compound & case & method & dipole moment μ at an interatomic distance of 0.35 Å [D] & dipole moment μ at an interatomic distance of 0.4 Å [D] & dipole moment μ at an interatomic distance of 0.45 Å [D] & dipole moment μ at an interatomic distance of 0.5 Å [D] & dipole moment μ at an interatomic distance of 0.6 Å [D] & dipole moment μ at an interatomic distance of 0.7 Å [D] \\
\hline
an isolated pair of neutral Rh and I atoms & lowest electronic state found, positive if the I end is positive & scalar-relativistic r2SCAN & -3.31 & -3.29 & -3.73 & -4.10 & 2.69 & 1.56 \\